Computed values

| Crystal | Symmetry | Case | Theory | Remark | Result | observed |
|---|---|---|---|---|---|---|
| monazite-type LaAsO4 | P21/c | - | HSE06 | - | computed smallest direct band-gap energy E<sub>g</sub>,dir 6.51 eV | - |
| InSbTe | Pnma, no. 62 | - | r²SCAN+rVV10 | - | magnetic moment 0.00 μB/atom | - |
| YTiNbO<sub>6</sub> | P2<sub>1</sub>/c, no. 14 | - | r²SCAN+U | - | D<sub>calc</sub> 5.12 g/cc; E<sub>hull</sub> (compound itself excluded from the hull) 9 meV/atom | - |
| ScAl | Cmcm | - | r2SCAN | - | bulk modulus B 79 GPa | - |
| Ni2MnAl | Fm-3m | - | r²SCAN+rVV10 | - | mean atomic volume 11.9 Å³ per atom | - |
| ZrCoGa<sub>5</sub> | P4/mmm, no. 123 | - | r²SCAN+rVV10 | - | magnetic moment 0.00 μB/atom | - |
| Rh2O3(II)-type Al<sub>2</sub>O<sub>3</sub> | - | - | HSE06 | - | computed smallest direct band-gap energy E<sub>g</sub>,dir 7.50 eV | Al2O3 (α, R-3c): band gap 8.8 eV (direct) |
| Ge2Sb2Se5 | P-3m1 | - | derived from HSE06, and from the study of doping limits (r²SCAN+rVV10, against HSE06's band edges) | - | width of the Fermi-level window between the doping limits -0.11 eV | - |
| BeSnSb<sub>2</sub> | I-42d, no. 122 | (114) slab | r²SCAN+rVV10 | - | E<sub>surf</sub> 0.81 J/m² | - |
| hexagonal SmCo4B | P6/mmm | - | r2SCAN | - | formation energy from the elements -0.18 eV atom⁻¹ | - |
| Sc<sub>3</sub>Ni<sub>2</sub>Si<sub>3</sub> | Cmcm, no. 63 | - | r2SCAN | - | average energy of a set of vacancies 2.02 eV | - |
| Cd2TeSe | P-4m2 | interstitial P | r²SCAN+rVV10 | - | binding energy (BE) of one additional P atom -2.18 eV; relaxation volume of one P interstitial 27.8 Å³; net spin moment change of the simulation cell after inserting one phosphorus atom 1 μB | - |
| As<sub>2</sub>Te<sub>2</sub>Se | R-3m, no. 166 | - | r²SCAN+rVV10 | - | formation energy from the elements -0.05 eV atom⁻¹ | - |
| Ba<sub>8</sub>BiRh<sub>7</sub>F<sub>40</sub> | P-1, no. 2 | - | r2SCAN | - | computed bandgap energy 1.32 eV | - |
| Mg<sub>7</sub>Zn<sub>16</sub>GeS<sub>24</sub> | Pm, no. 6 | treated as non-magnetic | r²SCANh | - | mean atomic volume 20.8 Å³ per atom | - |
| Sc<sub>4</sub>As<sub>3</sub>Se | Cmmm, no. 65 | - | PBEsol | - | formation energy from the elements -1.53 eV atom⁻¹ | - |
| Y<sub>2</sub>Se<sub>3</sub> | Fddd, no. 70 | - | HSE06 | - | magnetic moment 0.00 μB/atom | - |
| ordered GaTe<sub>0.5</sub>S<sub>2.5</sub> | P1, no. 1 | - | r²SCAN+rVV10 | - | effective hole mass m<sub>h</sub>* along the direction of smallest mass 1.05 m_0; largest principal effective mass of holes 10.52 m_0; magnitude of the exchange splitting of the valence band edge 0.00 eV; splitting between the top two valence bands at the VBM 0.30 eV | - |
| Na<sub>3</sub>Sr<sub>2</sub>SbO<sub>6</sub> | C2/m, no. 12 | - | r2SCAN | - | bulk modulus B 67 GPa | - |
| L11 PdAg | - | - | r2SCAN | - | bulk modulus B 142 GPa | - |
| Bi<sub>4</sub>WSi<sub>5</sub>O<sub>18</sub> | Pm, no. 6 | - | r2SCAN | - | D<sub>calc</sub> 6.08 g/cc; E<sub>hull</sub> (compound itself excluded from the hull) 124 meV/atom; cohesion energy 5.53 eV atom⁻¹ | - |
| Pd3Te8 | R-3 | - | r²SCAN+rVV10 | - | formation energy from the elements -0.25 eV atom⁻¹ | - |
| SrTi<sub>2</sub>O<sub>5</sub> | Cmcm, no. 63 | titanium self-interstitial (Ti<sub>i</sub>) | the study of a defect in HSE06 (with r²SCAN's lattice and size correction) | - | deepest defect transition level measured from the nearer of the VBM and CBM (HSE06) 0.48 eV | - |
| SrAg2GeS4 | I222 | (001) surface | r2SCAN | perhaps lowered by a distortion | E<sub>surf</sub> 0.39 J/m² | - |